Calculated properties

BaCaHfTiO6 (space group F-43m) / r²SCAN / m<sub>h</sub>* (harmonic average over directions): 1.237 m_e
ordered WSe<sub>0.25</sub>S<sub>1.75</sub> (space group #8), -2.4% biaxial (100) strain at constant perpendicular cell length / PBE / m<sub>h</sub>* (harmonic average over directions): 0.727 m_e
alpha-Ge<sub>3</sub>N<sub>4</sub>, (10-10) plane strained biaxially by -2% / r²SCAN (remark: doubtful) / m<sub>h</sub>* (harmonic average over directions): 1.315 m_e
CaSO<sub>4</sub> (space group #216), under 2 GPa / PBEsol+D3 (remark: doubtful) / m<sub>h</sub>* (harmonic average over directions): 3.665 m_e
ordered ScIn<sub>0.5</sub>Al<sub>0.5</sub>O<sub>3</sub> (space group #146) / LDA (remark: doubtful) / m<sub>h</sub>* (harmonic average over directions): 1.725 m_e
LaSO (space group #64), uniaxial [100] strain of -1.5% / r²SCAN (remark: doubtful) / m<sub>h</sub>* (harmonic average over directions): 0.974 m_e
MgLaYO4 (space group I4mm), at 4 GPa / PBEsol (remark: doubtful) / m<sub>h</sub>* (harmonic average over directions): 1.661 m_e
KBiHf<sub>2</sub>O<sub>6</sub> (potassium bismuth hafnium oxide) (space group #25), uniaxial [100] strain of +1.5% / PBE (remark: doubtful) / m<sub>h</sub>* (harmonic average over directions): 1.691 m_e
SrCaTi2O6 (space group I-42m), -1.2% biaxial strain in the (001) plane / r²SCAN (remark: doubtful) / m<sub>h</sub>* (harmonic average over directions): 1.308 m_e
InSc2AlN4 (space group P-4m2), -2.25% uniaxial strain along [100] / PBE / m<sub>h</sub>* (harmonic average over directions): 1.056 m_e / strain-induced change in total energy: 3.478 meV per atom / axial stress under uniaxial loading (tensile positive): -3.580 GPa
CuPt-ordered Ga2PAs (space group R3m), on the lattice of Al2PAs / PBEsol / m<sub>h</sub>* (harmonic average over directions): 0.118 m_e
NaInCl<sub>4</sub> (sodium indium chloride) (space group #156) / PBE+D3(BJ) (remark: doubtful) / m<sub>h</sub>* (harmonic average over directions): 2.901 m_e